Simulation summary

TiRhCu2 (space group I4/mmm), (100) surface, 7.1 Å film by rVV10 (remark: doubtful: it includes the strain energy of another functional's geometry) → E_surf 2.20 J/m2
Ti4CrAlN2 (space group P-6m2), (11-20) surface, 5.9 Å film by LDA (remark: doubtful: it includes the strain energy of another functional's geometry) → E_surf 2.53 J/m2
Pd1 Pt3 W2(110) slab (space group Pmm2, #25), 9.0-Å-thick slab by EAM (force field) → E_surf 1.97 J/m2
Ag7 In6(10-11) slab (space group R-3m, #166), 9.6-Å-thick slab by MACE-MPA-0 (machine-learned potential) → E_surf 0.51 J/m2
Hf4C3 (space group R-3m), (11-20) surface, 6.5 Å film by r2SCAN+SOC (remark: doubtful: it includes the strain energy of another functional's geometry) → E_surf 3.12 J/m2
ordered Rb0.5K0.5C(010) slab (space group Pnma, #62), 14.3-Å-thick slab by LDA (remark: doubtful: it includes the strain energy of another functional's geometry) → E_surf 0.31 J/m2
WSb2S (space group C2/m), (110) surface, 15.6 Å film by HSE06 (remark: doubtful: it includes the strain energy of another functional's geometry) → E_surf 0.89 J/m2
NiAs-type ScTe (space group P63/mmc), (11-20) surface, 14.1 Å film by HSE06 (remark: doubtful: it includes the strain energy of another functional's geometry) → E_surf 0.73 J/m2
Sr2Pd2Zn3 (space group C2/m), (110) surface, 11.4 Å film by PBEsol → E_surf 1.07 J/m2
C1 Rh1 V2(11-20) slab (space group P6_3/mmc, #194), 4.2-Å-thick slab by LDA (remark: doubtful: it includes the strain energy of another functional's geometry) → E_surf 3.45 J/m2
B1 Pd6 Zn2(111) slab (space group Fm-3m, #225), 13.7-Å-thick slab by PBEsol → E_surf 1.51 J/m2
Hf2As (space group P-62m), (10-10) surface, 6.2 Å film by HSE06 (remark: doubtful: it includes the strain energy of another functional's geometry) → E_surf 1.53 J/m2
ordered Mg0.5Hg0.5S(010) slab (space group Pna2_1, #33), 12.2-Å-thick slab by r2SCAN → E_surf 0.40 J/m2
K3NbO2S2 (space group Fmm2), (110) surface, 13.7 Å film by HSE06 → E_surf 0.25 J/m2
Co1 Ni2 Ru1(11-20) slab (space group P-6m2, #187), 7.6-Å-thick slab by PBEsol → E_surf 2.83 J/m2
RbLi2YCl6 (space group R-3), (11-20) surface, 6.5 Å film by rev-vdW-DF2 (remark: doubtful: it includes the strain energy of another functional's geometry) → E_surf 0.28 J/m2
Ta2Ru3Al (space group P4/mmm), (101) surface, 5.9 Å film by AM05 (remark: doubtful: it includes the strain energy of another functional's geometry) → E_surf 3.37 J/m2
SnPtGe (space group F-43m), (110) surface, 8.8 Å film by HSE06 (remark: doubtful: it includes the strain energy of another functional's geometry) → E_surf 0.69 J/m2
V5Mo3 (space group P4/mmm), (110) surface, 8.5 Å film by PBEsol → E_surf 2.84 J/m2
ordered Mg0.8Zn0.2Cu(110) slab (space group P4/mmm, #123), 4.4-Å-thick slab by SevenNet-0 (machine-learned potential) → E_surf 0.81 J/m2
Zr4PtSi (space group P4/mcc), (101) surface, 8.3 Å film by WC (remark: doubtful: it includes the strain energy of another functional's geometry) → E_surf 2.07 J/m2
Co1 Cu1 P2 Sr2(11-20) slab (space group P-6m2, #187), 7.8-Å-thick slab by r2SCAN → E_surf 0.93 J/m2
scheelite-type LiLuF4(101) slab, 9.2-Å-thick slab by PET-MAD-S 1.6 (machine-learned potential) (remark: doubtful: the cell's symmetry or starting geometry may have kept it from a lower structure) → E_surf 1.14 J/m2
Ni1 Sc3 Zn2(110) slab (space group P4/mmm, #123), 6.8-Å-thick slab by BEEF-vdW (remark: doubtful: it includes the strain energy of another functional's geometry) → E_surf 1.35 J/m2